At the r²SCAN+rVV10//rev-vdW-DF2 level, AlHF2* dissociation to AlHF* + F* at the (0001) surface of ruthenium (remark: this method puts whole depositions too far uphill) shows a ΔEr (each adsorbed species calculated separately) of 0.86 eV.

According to r²SCAN+rVV10//rev-vdW-DF2, MoCl5* + B* → MoCl4* + BCl* on Mo(111) (remark: this method puts whole depositions too far uphill) has a ΔEr (each adsorbed species calculated separately) of 0.24 eV.